* TaNbSn (I4mm), (110) face, 12.4 Å thick: PET-MAD-S 1.6 (machine-learned potential) E_surf 1.79 J/m²
* B₃NPAs (Cm), (010) face, 4.4 Å thick: r2SCAN+D4 E_surf 1.10 J/m²
* LaCoGeN (P4/nmm), (100) face, 7.6 Å thick: r2SCAN+rVV10 E_surf 1.78 J/m²
* Zr₅C₄N (Immm), (010) face, 4.6 Å thick: GGA-PBEsol E_surf 1.89 J/m²